Computed values

Q: What does r²SCAN give for Y2RuPt in P4/mmm?
A: The shortest Y–Pt distance is 2.98 Å and the shortest Y–Ru distance is 2.98 Å.